Simulation summary

- unpassivated silicon (100) in the p(2×2) tilted-dimer structure, surface Si atom (bonded to 2 Si, and to F and N of the adsorbate; 0.4 Å below the adsorbate-free surface's top heavy atom) beside reacted NF3 (split into N (on Si) and 3 × F (on Si)), adsorbed at a surface density of 0.85 × 10¹⁴ per cm²: r²SCAN ΔSCF on r²SCAN+rVV10 geometries (remark: other products may be lower) Si 2p3/2 core-level binding energy (CLBE, from the surface's pre-adsorption vacuum level, aligned to one measured peak) 105.87 eV, silicon 2p3/2 core-electron binding energy shift (ΔCEBE) from the same level in the substrate 1.63 eV, Si 2p3/2 CLS in the initial-state approximation, relative to the substrate peak 0.99 eV, final-state contribution to the Si 2p3/2 core-level shift relative to the substrate peak 0.64 eV